compound & symmetry & case & method & remark & enthalpy relative to the R-3m structure [meV/atom] \\
\hline
ordered Hf0.5Ti0.5Se2 & No. 14 & pressure: 6 GPa & DFT-LDA & doubtful: it includes the strain energy of another functional's geometry & -103.5 \\
GaSb & Cmcm & at 2 GPa & PET-OMAD-S (machine-learned potential) & - & -121.8 \\
Co3Ta & No. 194 & pressure: 5 GPa & EAM (force field) & - & -2.36 \\